Computed values

Formula  System  Method  CBM depth below vacuum [eV]
monoclinic MnSb₂S₄ (10-2) surface  Sb-terminated, with S, S, S and S beneath, from the bulk band edges  DFT-HSE06  3.18